1. PbCdSeTe (R3m), -1.5% biaxial strain in the (0001) plane: RPBE energy difference ΔE with respect to the unstrained lattice 2.597 meV/atom, average in-plane normal stress (+ tensile, − compressive) -0.944 GPa
2. La3O7Ta (#20): GGA-PBEsol E_f -3.47 eV atom⁻¹